compound; space group; functional; formation energy from the elements [eV atom⁻¹]
Ca2AgGa12; P4/nbm; r2SCAN; -0.26
BaCu₂Zn₂; No. 15; r2SCAN; -0.12
Li₃Ag₅F₈; No. 166; r2SCAN; -1.84
MgMn10N8; C2/m; r2SCAN; -0.57